{"formula": "Sc₂C₃N₆", "sg": "R32, #155", "xc": "r²SCAN+rVV10", "remark": "doubtful: it includes the strain energy of another functional's geometry", "formation enthalpy [eV/atom]": -0.9}
{"formula": "NiAlGe", "sg": "F-43m, #216", "xc": "r²SCAN+rVV10", "formation enthalpy [eV/atom]": -0.4}
{"formula": "Mg₂ScZn", "sg": "I4/mmm, #139", "xc": "SOGGA", "remark": "doubtful: it includes the strain energy of another functional's geometry", "formation enthalpy [eV/atom]": -0.2}
{"formula": "ordered Si₀.₂₅Ge₀.₇₅", "sg": "I-42d, #122", "xc": "DFT (LDA)", "remark": "doubtful: it includes the strain energy of another functional's geometry", "formation enthalpy [eV/atom]": 0.0}
{"formula": "ordered Hg₀.₂Zn₀.₈S₀.₂Te₀.₅Se₀.₃", "sg": "C2, #5", "xc": "DFT-PBEsol", "formation enthalpy [eV/atom]": -0.4}
{"formula": "Sc4RhGa3", "sg": "P4/mmm", "xc": "MS0", "remark": "doubtful: it includes the strain energy of another functional's geometry", "formation enthalpy [eV/atom]": -0.7}
{"formula": "Sc₂Zn₂Al", "sg": "P4/mbm, #127", "xc": "DFT-r2SCAN", "formation enthalpy [eV/atom]": -0.4}
{"formula": "GaSF", "sg": "P3m1, #156", "xc": "r²SCAN+D3(BJ)", "formation enthalpy [eV/atom]": -1.7}
{"formula": "ordered Mg₀.₅Hg₀.₅SiAs₂", "sg": "Ama2, #40", "xc": "SevenNet-0 (machine-learned potential)", "formation enthalpy [eV/atom]": -0.1}
{"formula": "NaGaAs", "sg": "C2/m, #12", "xc": "DFT-HSE06", "formation enthalpy [eV/atom]": -0.5}
{"formula": "Pb₆SnS₇", "sg": "R-3, #148", "xc": "DFT-PBEsol", "formation enthalpy [eV/atom]": -0.5}
{"formula": "Y₂Rh₃Si", "sg": "P6₃/mmc, #194", "xc": "r²SCAN+SOC", "remark": "doubtful: it includes the strain energy of another functional's geometry", "formation enthalpy [eV/atom]": -1.0}
{"formula": "ZrGeO₄", "sg": "P2₁/c, #14", "xc": "DFT-r2SCAN", "formation enthalpy [eV/atom]": -2.7}
{"formula": "WCr5", "sg": "C2/m", "xc": "optPBE-vdW", "remark": "doubtful: it includes the strain energy of another functional's geometry", "formation enthalpy [eV/atom]": 0.1}
{"formula": "NaHf₃O₆", "sg": "Cm, #8", "xc": "DFT-r2SCAN", "formation enthalpy [eV/atom]": -3.4}
{"formula": "In₂BiSe₄", "sg": "Imma, #74", "xc": "DFT-r2SCAN", "formation enthalpy [eV/atom]": -0.5}